Calculated properties

We ran DFT-PBEsol on La2Nb2O7 (C2/m) and found that its volume is 17.1 Å³ per atom. When Hf4Zr4Mo3WIr4 (P-43m) is calculated with r²SCAN+SOC, the volume is 17.7 Å³ per atom. We ran PET-OMat-S (machine-learned potential) on HfFeCoIn (F-43m) and found that its volume is 15.1 Å³ per atom. When ScCr2Ge2 (I4/mmm) (-1.5% biaxial strain in the (001) plane) is calculated with HSEsol, the volume is 16.4 Å³ per atom. We ran DFT-HSE06 on K2PbF2I4 (I4/mmm) and found that its volume is 36.9 Å³ per atom. We ran DFT-HSE06 on NbNi4 (R-3m) (remark: doubtful: the cell isn't fully relaxed) and found that its volume is 12.7 Å³ per atom. When Rb4HClBr2 (P2/m) is calculated with r²SCAN-L, the volume is 36.0 Å³ per atom. When Hf6Ga2C (P4/mmm) is calculated with DFT-r2SCAN, the volume is 18.5 Å³ per atom.